DFT-r2SCAN predicts that the S_{O}–Sn_{Hf} complex in monoclinic hafnia (charge -2, on the O site with 3 Hf at 2.04 to 2.14 Å, atom: Hf with 6 O at 2.08 to 2.29 Å and 1 S at 2.38 Å, 2.4 Å from the defect) has a net Bader charge on Hf in the ground state of 2.53 e and a change in Hf Bader charge relative to the perfect crystal of -0.12 e.